Compound, Symmetry, Case, Functional, Theoretical lowest direct bandgap [eV]
cubic K2TlScBr6, #225, at 8 gigapascals, DFT (LDA), 1.582